Simulation summary

According to HSE06-D3(BJ)//r2SCAN+rVV10 with a ωB97M-V cluster correction, the reaction Si-O-H* + AlMe3 → Si-O-AlMe2* + CH4 (next cycle's ligand exchange; following O-H* + SiCl4 → O-SiCl3* + HCl and then O-SiCl3* + H2O → O-SiCl2(OH)* + HCl and then O-SiCl2(OH)* + H2O → O-SiCl(OH)2* + HCl and then O-SiCl(OH)2* + H2O → O-Si(OH)3* + HCl; the grafted Si is bonded to one O of the surface) on α-cristobalite SiO2(101) with 4.9 single silanols per nm² (1.63 nm² cell) (remark: not checked against measurements) has an adsorption energy prior to reaction (negative values indicate binding) of -1.19 eV, an overall reaction energy ΔE (isolated reactants → isolated products) of -2.13 eV, a pre-desorption reaction energy E_rxn (vs. separated reactants) of -2.28 eV and a ΔE_des (gaseous product) of 0.15 eV.
According to HSE06-D3(BJ)//r2SCAN+rVV10, the ligand transfer F* + In(CH3)3 → CH3* + InF(CH3)2, which hands CH3 to a top Si atom (originally bonded to 3 N and 1 F) on β-Si3N4(0001) slab whose surface carries 6.0 F atoms and 6.0 NH species per nm² (1.50 nm² supercell) (remark: not checked against measurements) has a pre-reaction adsorption energy, negative for a bound state of -0.64 eV, an overall reaction energy, separated reactants to separated products of 0.37 eV, an energy of the adsorbed product state with respect to the separated reactants of -0.43 eV and an E_des(product) of 0.80 eV.
At the RPBE//r2SCAN+rVV10 level, the etch step (*Si)(*SiH)2Si• + Cl2(g) → (*Si)(*SiH)2SiCl + Cl(g) (the dangling bond taking Cl from Cl2) on H-covered Si(110) with one adatom bound to each topmost Si (cell area 1.25 nm²) (remark: not checked against measurements; without the halogen atom's spin-orbit coupling) shows a pre-reaction adsorption energy (negative = favorable) of 0.14 eV.
According to RPBE//r2SCAN+rVV10, the ligand transfer F* + Hacac → acac* + HF, which hands acac to a top Al atom (originally bonded to 3 N and 3 F) on AlN(0001) at θ(F) = 0.75 ML with respect to top-layer Al (1.33 nm² supercell) (remark: not checked against measurements; the polar slab has an unscreened field) has a pre-reaction adsorption energy, negative for a bound state of -1.90 eV, an energy of the adsorbed product state with respect to the separated reactants of -1.83 eV and a reaction energy with the surface in its lowest-energy configuration found, separated reactants to separated products of -1.07 eV.
At the HSE06-D3(BJ)//r2SCAN+rVV10 level, the reaction SbH3(g) → SbH2* + H* (dissociative adsorption; SbH2 goes to the Ge adatom and H to the Ge rest atom) at an adatom and the nearest rest atom (bare Ge and bare Ge) on clean Ge(111)-(2×2) adatom reconstruction (1.66 nm² supercell) (remark: not checked against measurements) shows an adsorption energy prior to reaction, negative for binding of -0.50 eV and a reaction energy ΔE, separated reactants → product of -1.48 eV.
According to RPBE//r2SCAN+rVV10, the reaction H(g) + NH2* → NH* + H2(g) (abstraction by a radical) at a surface Si atom on otherwise H-covered 4H-SiC(0001) (a neighbouring Si bears H, 0.98 nm² cell) (remark: not checked against measurements) has an adsorption energy prior to reaction, negative for binding of 0.08 eV, a pre-desorption reaction energy, from separated reactants to adsorbed products of 0.20 eV and an energy required to desorb the gaseous product of -0.01 eV.
At the rev-vdW-DF2//r2SCAN+rVV10 level, the reaction O-H* + Si2Cl6 → O-Si(SiCl3)Cl2* + HCl (first ligand exchange; SiCl3 = trichlorosilyl) on hydroxylated (110) face of rutile SnO2 with 4.7 terminal OH and 4.7 bridging OH per nm² (1.29 nm² supercell) (remark: not checked against measurements; sensitive to the slab's thickness) shows an adsorption energy prior to reaction, negative for binding of -0.41 eV, a reaction energy ΔE, separated reactants → separated products of -0.36 eV, a reaction energy ΔE, separated reactants → separated products, at the most favorable site found of -0.51 eV, a pre-desorption reaction energy, from separated reactants to adsorbed products of -0.49 eV and an energy required to desorb the gaseous product of 0.13 eV.
According to r2SCAN+rVV10, the reaction Pt(MeCp)Me3 → Pt(MeCp)Me2* + Me* (dissociative adsorption) on clean (0001) surface of Co (0.84 nm² supercell) (remark: not checked against measurements) has an adsorption energy prior to reaction, negative for binding of -0.93 eV and a reaction energy ΔE, separated reactants → product of -2.05 eV.
According to r2SCAN+rVV10, the reaction O-H* + Sn(NMe2)4 → O-Sn(NMe2)3* + HNMe2 (first ligand exchange) on hydroxylated monoclinic HfO2(-111) with 2.3 terminal OH, 2.3 bridging OH and 2.3 H2O per nm² (1.31 nm² supercell) (remark: not checked against measurements) has an adsorption energy prior to reaction, negative for binding of -1.40 eV, a reaction energy ΔE, separated reactants → separated products of -0.24 eV, a reaction energy ΔE, separated reactants → separated products, at the most favorable site found of -2.02 eV, a pre-desorption reaction energy, from separated reactants to adsorbed products of -1.38 eV and an energy required to desorb the gaseous product of 1.14 eV.
According to rev-vdW-DF2//r2SCAN+rVV10, the etch step (*N)(*O)2Si(NH2) + HF(g) → (*N)(*O)2SiF + NH3(g) (HF replacing NH2) on amorphous Si2N2O surface bearing 1.7 NH2 groups, 3.4 OH groups and 3.4 NH groups per square nanometer (Si center, neighbors before reaction O (1.63 Å), O (1.64 Å), N (1.71 Å) and N (1.72 Å), scission of the 1.71 Å bond, 1.18 nm² cell) (remark: not checked against measurements; one patch of a glass that a learned potential made; one site of one small amorphous model; the surface is metastable, as it has a lower form) has a pre-reaction adsorption energy (negative = favorable) of -0.94 eV.
According to ωB97M-V//r2SCAN+rVV10, the reaction H2(g) + CH3* → H* + CH4(g) (exchange with a surface group; the molecule's H atom bonds to the surface group's C atom, and the rest of the molecule stays on the surface) at a surface Al atom on AlSb (110) surface, otherwise clean (neighbouring Sb site occupied by H, cell area 1.61 nm²) (remark: not checked against measurements) has an adsorption energy prior to reaction, negative for binding of -0.14 eV, a reaction energy ΔE, separated reactants → separated products of 0.14 eV, a reaction energy ΔE, separated reactants → separated products, at the most favorable site found of -0.17 eV, a pre-desorption reaction energy, from separated reactants to adsorbed products of -0.14 eV and an energy required to desorb the gaseous product of 0.28 eV.
According to RPBE//r2SCAN+rVV10, the etch step (*GeCl)(*Si)2SiCl + H(g) → Si-H-Si, with the radical bridging the two atoms whose bond has parted (H• breaking the Si-Si back bond) on Si0.5Ge0.5(100)-(2×1), with one Cl on each dimer atom (at a site where one Si atom starts bonded to Cl at 2.05, Si at 2.35, Si at 2.36, Ge at 2.47 Å, 1.22 nm² cell) (remark: not checked against measurements; one random arrangement of the alloy) has a pre-reaction adsorption energy, negative for a bound state of 0.10 eV.
At the r2SCAN+rVV10 level, the reaction SiH(NMe2)3 → SiH(NMe2)2* + NMe2* (dissociative adsorption) on bare ZrO2(-111) (monoclinic) (cell area 1.33 nm²) (remark: not checked against measurements) shows an adsorption energy prior to reaction (negative values indicate binding) of -1.81 eV, a product energy relative to the isolated reactants of -1.98 eV and a ΔEr (separated reactants → product) at the best site found of -2.33 eV.
According to rev-vdW-DF2//r2SCAN+rVV10, the etch step CH2F2(g) → CH2F (on 1 O) + F (on 2 In) (CH2F2 breaking its C-F bond) on clean bixbyite In2O3(111) surface (cell area 1.78 nm²) (remark: not checked against measurements) has a pre-reaction adsorption energy (negative = favorable) of -0.56 eV and a ΔE (separated reactants → product) of -1.94 eV.
At the HSE06-D3(BJ)//r2SCAN+rVV10 level, the reaction O-Ta(NMe2)4* + H2O → O-Ta(NMe2)3(OH)* + HNMe2 (co-reactant's ligand exchange; following O-H* + Ta(NMe2)5 → O-Ta(NMe2)4* + HNMe2; the grafted Ta is bonded to one O of the surface) on hydroxylated α-Al2O3(0001) surface bearing 15.3 bridging OH per nm² (cell area 1.37 nm²) (remark: not checked against measurements) shows an adsorption energy prior to reaction (negative values indicate binding) of -0.62 eV, an overall reaction energy ΔE (isolated reactants → isolated products) of -0.82 eV, a pre-desorption reaction energy E_rxn (vs. separated reactants) of -1.16 eV and a ΔE_des (gaseous product) of 0.35 eV.